Calculated properties

α-cristobalite SiO₂(101) slab with single (Q3) silanols at a coverage of 4.9 nm⁻², C atom (in C8H13HfO; bonded to 3 H and O) of the adsorbed product of the step O-H* + Hf(MeCp)2Me(OMe) → O-Hf(MeCp)Me(OMe)* + MeCpH, coverage 0.61 per nm²
functional: HSE06 ΔSCF on r²SCAN+rVV10 geometries
remark: not checked against measurements; the product may have lower forms
core-level C 1s binding-energy shift (relative to C bonded to 3 H and O in gaseous Hf(MeCp)2Me(OMe)): 0.22 eV